Calculated properties

a-InGaZnO₄ cooled at a rate of 3 × 10¹² K/s, Zn atom (bonded to 4 O and 1 H; to 4 O without the defect; 1.92 Å from the defect) at interstitial H (charge -1; as H on metal; nearest metals Zn at 1.6 Å, Zn at 1.9 Å, In at 2.5 Å, Zn at 2.7 Å and In at 2.8 Å) / LAK on r²SCAN geometries (remark: such values missed their lab check; a learned potential made the glass; usually not the lowest form at this charge; includes a lasting rearrangement of the glass; the sign means little, as η is near 1) / quadrupole coupling C_Q of ⁶⁷Zn -11.2 MHz